Calculated properties

GGA-PBEsol gives Fe2Ni [Immm] a formation energy of 0.05 eV atom⁻¹.
GGA-PBEsol predicts that CdMg3Te4 [Pmm2] has a formation energy of -0.71 eV atom⁻¹.
RPA@PBEsol predicts that Fe4Co3Pd [I4/mmm] (remark: doubtful: it includes the strain energy of another functional's geometry) has a formation energy of -0.03 eV atom⁻¹.
RPA@r²SCAN predicts that molybdenum mononitride (MoN) [F-43m] has a formation energy of 0.05 eV atom⁻¹. As measured, MoN (phase not stated) has a formation enthalpy of -17 kcal/mol.
HSE gives GaBAs2 [R3m] (remark: doubtful: it includes the strain energy of another functional's geometry) a formation energy of -0.07 eV atom⁻¹.
PET-OMat-S (machine-learned potential) gives Ti2MoN3 [Immm] a formation energy of -1.26 eV atom⁻¹.
PET-OMat-S (machine-learned potential) predicts that YCoC [P4_2/mmc] has a formation energy of -0.37 eV atom⁻¹.
HSE gives Au2HgGeS4 [Pmn21] a formation energy of -0.15 eV atom⁻¹.
GGA-PBEsol gives Na4Ga3Ge [Pmm2] a formation energy of -0.01 eV atom⁻¹.
HSE gives K3RhClF5 [Cm] a formation energy of -2.36 eV atom⁻¹.
PET-OMat-S (machine-learned potential) predicts that Cu5RuAl6 [Cmmm] has a formation energy of -0.31 eV atom⁻¹.
GGA-PBEsol gives CaHfPb2O6 [F-43m] a formation energy of -2.04 eV atom⁻¹.
MACE-MPA-0 (machine-learned potential) predicts that Co3Rh5 [P4/mmm] has a formation energy of 0.06 eV atom⁻¹.
HSE predicts that TiAgAl3 [P3m1] (remark: doubtful: it includes the strain energy of another functional's geometry) has a formation energy of -0.02 eV atom⁻¹.
r²SCAN gives ordered ZrCuGe0.5Si0.5Sb [P-4m2] a formation energy of -0.45 eV atom⁻¹.
PET-OMat-S (machine-learned potential) predicts that Mn2Fe3Co2Pt [C2/m] has a formation energy of -0.05 eV atom⁻¹.
HSE06+D3(BJ) gives C6H12AgN2O8 [P-1] a formation energy of -0.51 eV atom⁻¹.
r²SCAN gives MgNi2O3 [Cmmm] (remark: doubtful: it includes the strain energy of another functional's geometry) a formation energy of -1.39 eV atom⁻¹.
r²SCAN+rVV10 predicts that Ga2B2N3P [P3m1] has a formation energy of -0.49 eV atom⁻¹.
r²SCAN gives LaTaSbO6 [P312] a formation energy of -2.73 eV atom⁻¹.
r²SCAN gives Ti2InTe4 [P2/m] a formation energy of -0.69 eV atom⁻¹.
GGA-PBEsol predicts that Bi6O8Te [R-3] has a formation energy of -1.13 eV atom⁻¹.
optPBE-vdW gives LaIrC2 [P4_1] (remark: doubtful: it includes the strain energy of another functional's geometry) a formation energy of -0.42 eV atom⁻¹.
SevenNet-l3i5+D3(BJ) (machine-learned potential) predicts that lanthanum niobate (LaNbO4) [I4_1/amd] has a formation energy of -3.05 eV atom⁻¹.